Simulation summary

cobalt pyrophosphate (Co2P2O7) [#14], (010) surface plane, slab thickness = 9.7 Å; r2SCAN+rVV10 (remark: not the ground state); γ_surf 0.8 J m-2
Pb6SSe5 [#12]; MACE-MPA-0 (machine-learned potential); VRH shear modulus G 22.02 GPa; Hill-averaged Young's modulus 56.69 GPa; highest Γ-point phonon frequency of the simulation cell 204.5 cm⁻¹; Poisson's ratio νH in the Hill approximation 0.287; polycrystalline longitudinal elastic wave velocity vl 3.079 km/s; S-wave velocity of the polycrystalline material 1.683 km/s
Nb4BSi [#124], W_{Nb} center, site fraction 1/16; optB88-vdW (remark: doubtful: the cells may differ in a second way, such as a distortion that only some of them made, so their differences needn't come from the stated change); density of states N(E) averaged over approximately EF ± 0.4 eV 0.513 states/eV per atom
1T-titanium disulfide [#164], Se_{Ti} center, site fraction 1/9; r2SCAN+D3(BJ)-ATM+SOC; ΔE_sub 5.6 eV
Al3NiTi2 (10-10) [#194], slab thickness = 13.2 Å; PET-OMat-S (machine-learned potential); γ_surf 1.6 J m-2
CuCo6 (001) [#12], slab thickness = 14.7 Å; hybrid DFT (HSE06); theoretical band gap 0.0 eV
IrRuBaGe2 (100) [#119], slab thickness = 12.8 Å; TASK; work function φ 3.3 eV
Al3Ti2 [#83], Ge_{Al} center (next to 6 Al and 6 Ti), site fraction 1/24; DFT (PBEsol); density of states N(E) averaged over approximately EF ± 0.4 eV 0.608 states/eV per atom